amorphous In-Ga-Zn oxide (In:Ga:Zn = 2:3:1), O atom (bonded to 2 Ga and 2 Zn; 3.91 Å from the defect) at an O vacancy holding one H (charge -1; as H on metal; the missing O was bonded to 2 In and 2 Ga; nearest metals Ga at 1.8 Å, In at 2.4 Å, Ga at 2.5 Å, In at 3.1 Å and In at 3.3 Å); LAK on r²SCAN geometries (remark: such values missed their lab check; a learned potential made the glass; it may ionize in a larger cell; metals trap two of the electrons, and in HSE06 such forms are almost never as stable as charge +1); ¹⁷O C_Q: 3.74 MHz
GeH₄ adsorbed at the bare (110) facet of GaAs, molecular adsorbate, areal density 0.74 nm⁻²; rev-vdW-DF2//r²SCAN+rVV10 (remark: the same calculation in r2SCAN+rVV10 missed its lab check); ΔE_ads (negative means binding): -0.29 eV
ZrO₂ (polar orthorhombic, No. 29) doped with Ge and Sn on 6.25% and 6.25% of the cation sites respectively, zero stress, single Zr₂₈Ge₂Sn₂O₆₄ SQS cell, homogeneous polarization switching with polar and spacer layers interchanged; PBEsol (remark: not checked against measurements); transition-state energy for polarization switching, relative to the initial polar state: 11.3 meV per formula unit; end-point energy difference of the switching path (final minus initial) at fixed dopant arrangement: -4.8 meV per formula unit; P_s = ΔP/2 along the c axis: 39.8 μC/cm2
InGaZnO₄ (No. 10), rhodium-for-gallium substitution, Ga and Zn ordered in rows, charge -1, spin 1/2, about Cs symmetry, nucleus: Ga with 5 O at 1.92 to 1.98 Å, 3.1 Å from the atom with the most spin; HSE06; ⁶⁹Ga nuclear quadrupole coupling eQV_zz/h: -12.9 MHz; electric field gradient asymmetry parameter: 0.25; Voronoi atomic spin population ρ: 0.000 electrons; l = 0 projected spin population in the atom's PAW sphere: -0.001 electrons
reaction AlH(CH₃)₂* → Al(CH₃)₂* + H* on Al/Sc-terminated Al₃Sc(111) precovered with 3.0 (Cp) per nm², lateral cell area: 2.03 nm²; r²SCAN+rVV10//rev-vdW-DF2 (remark: this method puts whole depositions too far uphill; the surface itself rearranges; may include a further rebuilding of the surface); ΔE_rxn (species adsorbed separately): -0.32 eV
hydroxylated α-cristobalite SiO₂(101) (4.9 OH/nm², single silanols), etch step (*O)3Si(CH3) + HF(g) + H2O(g) → (*O)3SiF + CH4(g) + H2O(g) (HF replacing CH3, with H2O as the proton's relay), 1.63 nm² slab model; HSE06-D3(BJ)//r²SCAN+rVV10; calculated gap between the highest occupied and lowest unoccupied levels of the thin slab before reaction, including surface states: 7.57 eV; HOMO level of the slab before the etch step (E_vac = 0): -8.83 eV; lowest unoccupied level of the slab relative to the vacuum level before reaction: -1.27 eV
a-GaZnO (Ga:Zn = 1:1), Ga atom (bonded to 4 O at 1.83 to 1.88 Å) (the 2nd highest in coupling of 3 such), melt-quench model no. 6, without defects; LAK on r²SCAN geometries (remark: such values missed their lab check; a learned potential made the glass); ⁷¹Ga C_Q: -11.0 MHz
hydroxylated monoclinic HfO₂(001) surface carrying 7.6 bridging OH per nm², ordered monolayer of the silanetriol C8H20O3Si (O-H* + R-Si(OH)3 → O-Si(OH)2R* + H2O, R = octyl), 1-molecule cell, 3.79 molecules/nm²; rev-vdW-DF2 (remark: the silanes aren't cross-linked); n(gauche) for the tail bonds: 0 per cell; mean number of adsorbate–substrate bonds: 2 per molecule; Si(molecule)–O(surface) bond length: 1.65 angstrom; O(molecule)–Hf(surface) bond length: 2.39 angstrom
Ge(100)(2×1) with 0.5 ML OH and 0.5 ML H paired on each dimer, with OH confined to one side of the row, surface O atom (bonded to H and Ge, and to Hf of the adsorbate; level with the adsorbate-free surface's top heavy atom; one of 2 alike) beside intact adsorbed HfCl4, adsorbed at a surface density of 0.78 × 10¹⁴ per cm²; HSE06 ΔSCF on r²SCAN+rVV10 geometries (remark: its lab check passed, but had no case like this; at best metastable, as a reacted form is lower); O 1s core ionization energy (relative to the vacuum level of the surface with no adsorbate, calibrated using one experimental peak): 536.81 eV
clean TiN(100) slab, C atom (in C4H10O3P; bonded to 2 H and 2 C; one of 2 alike) of reacted BuPO3H2 (split into C4H10O3P (on Ti) and H (on Ti)), adsorbed at a surface density of 0.56 × 10¹⁴ per cm²; RPBE ΔSCF on r²SCAN+rVV10 geometries (remark: not checked against measurements; other products may be lower; the hole is probably overscreened in this small cell; a charge-transfer final state, so the main line may lie higher); core-level C 1s binding-energy shift (relative to C bonded to 2 H and 2 C in gaseous BuPO3H2, a mean over 2 such atoms, after adding the adsorbate-free surface's work function): -1.91 eV
bare Rh(111) slab, surface Rh atom (bonded to 9 Rh, and to C and Al of the adsorbate; 0.2 Å above the adsorbate-free surface's top heavy atom; one of 2 alike) beside the adsorbed product of the step AlMe3 → AlMe2* + Me*, adsorbed at a surface density of 1.01 × 10¹⁴ per cm²; r²SCAN+rVV10 (remark: the product may have lower forms); shortest Rh–Rh bond: 2.63 angstrom; longest Rh–Rh bond length: 2.80 angstrom; surface–adsorbate Rh–C bond length: 2.12 angstrom; surface–adsorbate Rh–Al bond length: 2.48 angstrom
non-crystalline Ga₂O₃, O atom (bonded to 3 Ga; 3.43 Å from the defect) at an O vacancy holding one H (charge -1; as H on metal; the missing O was bonded to 3 Ga; nearest metals Ga at 1.5 Å, Ga at 1.8 Å, Ga at 2.2 Å, Ga at 3.3 Å and Ga at 3.4 Å); r2SCAN (remark: not checked against measurements; a learned potential made the glass; metals trap two of the electrons; without the cell's charged background, about 0.2 eV higher per unit of positive charge; with the core hole its sign may differ); ΔE_B(O 1s, initial state) with respect to the pristine-film O average: 0.09 eV; initial-state chemical shift of the O 1s XPS binding energy from the same atom's defect-free value: -0.30 eV